DFT results

When Al2 In3 P3 Sb2 (R3m) is calculated with PET-OMat-S (machine-learned potential), the enthalpy of formation is -0.20 eV atom⁻¹.